First-principles data

| Crystal | Symmetry | Case | Method | one-shot GW hole barrier ΔE_v from TiO2 (rutile) [eV] | Lower of the G0W0 electron and hole injection barriers from rutile TiO2 [eV] |
|---|---|---|---|---|---|
| tetragonal beryllium gallium telluride BeGa2Te4 | I-4 | (102)-oriented surface, against: TiO2 | band alignment in G0W0 (on r2SCAN's bands) | -2.02 | -2.02 |